Simulation summary

At the LDA level, a (100)-oriented TiO2/GeO2 superlattice in the rutile structure (alternating layers 5 and 1 cation planes thick, mechanically free) (remark: not checked against measurements) shows an energy above the phase-separated mixture of 0.833 rutile TiO2 and 0.167 rutile GeO2 of 2.8 meV per formula unit.